Computed values

We ran r²SCAN+rVV10 on TiBr4 adsorbed on a full inhibitor layer of (dimethylamino)trimethylsilane (bound by SiMe3(NMe2) + H* → SiC3H9* + C2H7N; 0.7 per nm²) on methylated amorphous SiO2 (a model of SiOCH), with 2.8 Si-CH3 and 1.4 OH per nm² (1.45 nm² cell) (remark: not checked against measurements; one patch of a glass that a learned potential made; the slab may have a lower form) and found that its molecular adsorption energy (negative if bound) is -0.50 eV.